Calculated properties

[PBEsol] Al2Ti (#12), (001) surface: surface formation energy = 1.6 J m⁻²
[r²SCAN] Sn2Ba5O9 (#5): bulk modulus B0 = 99 GPa
[r²SCAN] Na2O2 (#142), (213) surface: surface formation energy = 0.6 J m⁻²
[r2SCAN+rVV10] Sn4Ga3CdCsTe4 (#164): volume per atom = 37 Å³/atom
[r²SCAN] Ni3Pt2Ga10 (R-3m): calculated density = 8.82 g/cm³, ΔE vs. competing phases = 29 meV/atom, atomization energy per atom = 4.02 eV per atom, N(EF) = 0.36 per eV per atom
[r²SCAN] Zn10Pd3 (#121): E_f = -0.3 eV per atom
[r²SCAN] In3Zr (#139): volume per atom = 22 Å³/atom
[r2SCAN+rVV10] MgBaTe2 (#62): bulk modulus B0 = 31 GPa
[DD-RSH-CAM with spin-orbit coupling] Be3ZnTe4 (#156): calculated difference between the lowest direct and fundamental band gaps (E_dir − Eg) in DD-RSH-CAM = 0.44 eV
[r²SCAN] NdPt4In (F-43m): calculated density = 15.39 g/cm³, ΔE vs. competing phases = -10 meV/atom, N(EF) = 0.54 per eV per atom
[r²SCAN] ZnIr2Ti (#225), hydrogen interstitial: interstitial hydrogen binding energy = -1.00 eV, lattice volume expansion due to a single hydrogen interstitial = 4.3 Å3, net cell magnetic moment change ΔM for one added H atom = 0.00 Bohr magnetons
[PBEsol] Na2SrGeSb2P6O24 (#15): shear modulus G = 34 GPa, E-modulus = 81 GPa
[r2SCAN+rVV10] GaSr4NaAs2Te3 (#15), (12-6) surface: surface formation energy = 0.4 J m⁻²
[r²SCAN] Hf3Ni2Si3 (Cmcm): calculated density = 10.18 g/cm³, ΔE vs. competing phases = 0 meV/atom, atomization energy per atom = 6.23 eV per atom, N(EF) = 0.40 per eV per atom; vs measured: density 9.97 g/cm³ (orthorhombic, X-ray density, X-ray diffraction)
[r²SCAN] Lu3GdO6 (#206): bulk modulus B0 = 159 GPa
[r²SCAN] Cu6As (P63/m), (12-30) surface: surface formation energy = 1.1 J m⁻²